[PBE] Ga3Al2N2As3 (R3m, no. 160): unit-cell edge length a = 3.709 Å, unit cell dimension c = 46.22 Å, ρ = 4.668 g/cm³, avg. NN distance rNN = 2.194 Å, shortest Al nearest-neighbour distance = 2.190 Å, distance from aluminum to the furthest atom in its first coordination sphere = 2.452 Å